DFT results

Crystal & Symmetry & Method & Result \\
\hline
Mg2CdSe3 (magnesium cadmium selenide) & Cc & HSE & mean Cd–neighbor distance (4 nearest neighbors) 2.661 Å \\
Zn5Cd3Hg2Se2Te8 & Pm & GGA-PBEsol & mean Cd–neighbor distance (4 nearest neighbors) 2.743 Å; mean Zn–neighbor distance (4 nearest neighbors) 2.615 Å \\